Simulation summary

orthorhombic GaAl2In2P3S3 (space group Pmm2) by HSE06 hybrid DFT (remark: doubtful: it includes the strain energy of another functional's geometry) => ΔE_mix vs. Pmm2 In2Ga3P3S3 and Pmm2 In2Al3P3S3 -7.935 meV/atom